Computed values

Task: estimate the DFT-r2SCAN result for lanthanum sulfide (La10S19) (P4_2/n).
Answer: first-neighbor distance r(S–S) 2.13 Å and minimum lanthanum–sulfur bond distance d_min 2.90 Å

Q: What does r²SCAN+rVV10 give for K2PaSb2Se6 (C2/m)?
A: The formation enthalpy is -1.02 eV/atom.